{"compound": "ZrPdSn", "space_group": "F-43m", "system": "(110) surface, 6.7 Å film", "method": "PBEsol", "work function Φ [eV]": 4.20}
{"compound": "wilkmanite (Ni3Se4)", "space_group": "C2/m", "system": "Br_Se center (4-fold site), 1 in every 16 substituted", "method": "r2SCAN", "ΔE_sub [eV]": 0.16}